First-principles data

r²SCAN run on Ba1 Ge1 Na2 O4 (space group I-42m, no. 121) finished: volume = 15 Å³/atom
r²SCAN run on Ge2 Te3 (space group P-1, no. 2) finished: volume = 37 Å³/atom
r²SCAN run on Er6Ni2Sn (space group Immm) finished: volume = 24 Å³/atom
r2SCAN+rVV10 run on Bi3AlS6 (space group Cmc21) finished: volume = 24 Å³/atom